{"formula": "Cu", "sg": "Fm-3m", "case": "solute In on the (111) surface, unreconstructed, with the A step (close-packed, with a square microfacet), on the vicinal (557) surface with terraces 12.4 Å wide, one In per 7.6 Å of step, with In in place of a top-layer Cu atom in the terrace's middle", "xc": "GGA-PBEsol", "remark": "converged only to about 0.04 eV", "work-function shift Δφ with respect to the clean surface [eV]": -0.07}